Calculated properties

Within SevenNet-0 (machine-learned potential), CsLaTe$_{2}$ in R-3m, #166 is found to have a bulk elastic modulus of 20 GPa.
Al$_{3}$Ga$_{5}$C$_{6}$ in Pm, #6 was studied in PET-OMat-S (machine-learned potential), where its bulk elastic modulus equals 141 GPa.
Within GGA-PBEsol, MgVGe in P4/nmm is found to have a bulk elastic modulus of 97 GPa.
Within Stillinger-Weber (force field), monoclinic ordered ZnS0.25Te0.25Se0.5 in Pm, no. 6 is found to have a bulk elastic modulus of 80 GPa.
Within SevenNet-l3i5 (machine-learned potential), TiV3N4 in Pm-3m is found to have a bulk elastic modulus of 273 GPa.
Within Stillinger-Weber (force field), Cd$_{2}$Hg$_{2}$ZnSe$_{5}$ in I-4m2, #119 is found to have a bulk elastic modulus of 55 GPa.
K2FeNiCl6 in C2 was studied in SevenNet-0 (machine-learned potential), where its bulk elastic modulus equals 9 GPa.
Within EAM (force field), Co$_{4}$Pd$_{5}$Ni$_{4}$ in I4/m, #87 is found to have a bulk elastic modulus of 166 GPa.